First-principles data

* B20-type MnGe, +0.75% isotropic strain within the (001) plane: GGA-PBEsol density 8.169 g/cm³, mean distance to the nearest neighbour 2.393 Å, shortest distance from Ge to its first shell of neighbours 2.393 Å, longest distance from Ge to its first shell of neighbours 2.917 Å, strain normal to the (001) plane -0.432 %
* SnReS$_2$Te$_2$ (Pmn2$_1$, No. 31): r2SCAN+D3(BJ) density 6.988 g/cm³, mean distance to the nearest neighbour 2.523 Å, lattice constant a 3.406 Å, lattice constant b 7.062 Å, lattice constant c 12.33 Å, mean distance from the Sn site to its 8 nearest neighbours 2.957 Å
* rock-salt GaN (Fm$\bar{3}$m, No. 225), -4.5% isotropic strain within the (001) plane: GGA-PBE density 7.427 g/cm³, mean distance to the nearest neighbour 2.041 Å, shortest distance from Ga to its first shell of neighbours 2.041 Å, longest distance from Ga to its first shell of neighbours 2.248 Å, strain normal to the (001) plane 5.212 %; vs expt.: unstrained GaN (hexagonal, P63mc): density = 6.1 g/cm³ (293 K)
* NiPt6Ge (P4/mmm): GGA-PBEsol density 18.68 g/cm³, mean distance to the nearest neighbour 2.716 Å, lattice constant a 3.863 Å, lattice constant c 7.755 Å, mean distance from the Ge site to its 12 nearest neighbours 2.752 Å